Calculated properties

Formula & System & Method & Remark & Thermodynamically stable charge state with the Fermi level at the Si valence band maximum [e] & Most stable charge state for a Fermi level at the Si conduction-band edge [e] \\
\hline
an O vacancy near the interface of Al2O3 on Si(001) & 2.3 Å into the amorphous Al2O3 from interface 2, the lower (001) face of Si against Al2O3, at a site bonded to 3 Al & HISS & one site in one model; shallow levels aren't counted; includes a wider rearrangement of the stack; a lower structure may be missing & 2 & 1 \\